Formula, Space group, System, Method, Remark, Result
SmRu₂Si₂, Pnma, -, DFT (r2SCAN), 4f moments left out, magnetic moment 0.00 μ_B/atom
TaNi₂Ru, Ama2, "(010) slab, non-spin-polarized", DFT (r2SCAN), -, workfunction 4.79 eV
ZrRh₃Au₂, P3̄m1, compare: mixture, DFT (LDA), -, volume in the local-density approximation 15.25 Å3/atom; formation energy in the local density approximation -0.446 eV per atom
NaY₂Al₇C₇, P6̄m2, -, DFT (r2SCAN), -, magnetic moment 0.00 μ_B/atom